First-principles data

The reaction H* + H* → H2(g) (recombinative desorption) at the two atoms of one dimer (Si-H and Si-H) on otherwise clean Si(001)-2×1, with one C atom just under the site (2.36 nm² cell) was studied in transition-state theory on RPBE//r²SCAN+rVV10 (remark: r2SCAN+rVV10 missed its lab check on barriers; a lower path may exist), where its log₁₀ of the first-order rate constant for barrier crossing at 400 °C, in s⁻¹ equals -4.7, its log₁₀ of the first-order rate constant for barrier crossing at 600 °C, in s⁻¹ equals -0.5, its log₁₀ of the first-order rate constant for barrier crossing at 800 °C, in s⁻¹ equals 2.1 and its log₁₀ of the first-order rate constant for barrier crossing at 1000 °C, in s⁻¹ equals 3.9.
Within RPBE//rev-vdW-DF2, the reaction 3 Ir(acac)3(g) + 7/2 H2(g) + 5 SiH4(g) → Ir3Si5(s) + 9 CH3CHCH2(g) + 9 CH2CO(g) + 9 H2O(g) (acac: acetylacetonate) (remark: this method missed its lab check, putting depositions too far uphill) is found to have a ΔE_rxn (electronic) of -2.59 eV, a ΔG_rxn (200 °C, each gas at 1 bar) of -15.82 eV, a ΔG_rxn (300 °C, each gas at 1 bar) of -18.65 eV and a ΔG_rxn (400 °C, each gas at 1 bar) of -21.43 eV.
Within DD-PBE0, the O-site N dopant in amorphous InGaZnO (In/Ga/Zn = 2/1/1) (on O site, pre-defect bond distances 1.97 Å to Zn and 2.16/2.18/2.26 Å to In) (remark: a learned potential made the glass; not checked against measurements, and a related check on crystals missed; a single hole may be bound too weakly; one site in one model) is found to have an E_CBM - E(+1/0) of 1.35 eV, an E_CBM - E(0/−1) of 1.28 eV, an E(+1/0) - E_VBM of 1.90 eV and an E(0/−1) - E_VBM of 1.97 eV.
The As-vacancy pair (As_Si–V_O) in alpha-quartz silica (space group P3221, trigonal) (net magnetization 1 μB (q = +2), 0 μB (q = +1), metastable geometry for q = +2) was studied in HISS (remark: such values missed their lab check), where its photon energy of vertical emission on electron capture at charge +2, if radiative equals 6.24 eV and its vertical photoionization energy for hole emission from charge state +2 equals 2.73 eV.
Within scalar-relativistic r²SCAN, a free pair of neutral calcium and gallium atoms (most stable electronic state found within the spin-unrestricted approach) is found to have an expectation value of S² at a separation of 1.8 Å of 3.76, an expectation value of S² at a separation of 2 Å of 3.75, an expectation value of S² at a separation of 2.2 Å of 3.75, an expectation value of S² at a separation of 2.4 Å of 3.75 and an expectation value of S² at a separation of 2.6 Å of 3.75.
Within r²SCAN+rVV10, lone Pt atom on a substrate-free pristine 1T-PtSe2 single layer (where the adatom comes to rest) is found to have a Bader charge of Pt of -0.10 e, a Hirshfeld moment on Pt of 0.00 Bohr magnetons, a net spin magnetization of 0 Bohr magnetons, a nearest-neighbour Pt–Se distance of 2.27 Å and a d_min(Pt-Pt) of 2.56 Å.
hexagonal pentatitanium trisilicide ((0001) single crystal, transport along [11-20], fully diffuse surface scattering (p = 0)) was studied in r²SCAN + a Boltzmann size-effect model (remark: not checked against measurements; its bulk resistivity comes from a calculation that missed its lab check), where its 295 K resistivity of a square nanowire, 5 nm × 5 nm cross-section equals 111 μΩ-cm, its 295 K resistivity of a square nanowire, 10 nm × 10 nm cross-section equals 84.9 μΩ-cm and its 295 K resistivity of a square nanowire, 20 nm × 20 nm cross-section equals 72.2 μΩ-cm.
Within RPBE, pseudomorphic Ta/Pt(100) (remark: the same calculation in r2SCAN+rVV10 missed its lab check on wetting) is found to have a per-atom energy of deposited monolayer 1 relative to the unstrained bulk metal (negative if the film wets the substrate) of -0.12 eV, an energy cost per atom of growing monolayer 2 from strain-free bulk metal of -0.31 eV, an energy cost per atom of growing monolayer 3 from strain-free bulk metal of 0.29 eV, a difference in surface energy between the 1 ML-covered and clean substrate, film atoms referenced to the bulk metal of -0.25 J m-2, an adsorption energy per atom of the first monolayer, free-atom reference (positive = exothermic) of 7.60 eV and an energy change per atom on swapping the first monolayer with the substrate's outermost layer of -1.88 eV.